Computed values

## ZrNCl monolayer supported on TaN(100)
r2SCAN+rVV10 with HSE06 band edges results
remark: this method failed a lab check: a barrier's change between two contacts, against spectra
electron barrier: -0.181 eV
hole barrier: 3.063 eV

## WSi2(001)/PtS(101) junction
r2SCAN+rVV10 results
remark: this method failed a lab check: work of separation
work of separation: 2.50 J/m²

## Ni5Ge3(100)/Ba2SnO4(001) junction
r2SCAN+rVV10 results
shortest distance across: 1.85 Å
interface dipole: 2.96 eV

## bcc W(110)/Ge2ON2(110)
r2SCAN+rVV10 with HSE06 band edges results
remark: this method failed a lab check: a barrier's change between two metals on one substrate
electron barrier: 1.44 eV
hole barrier: 3.02 eV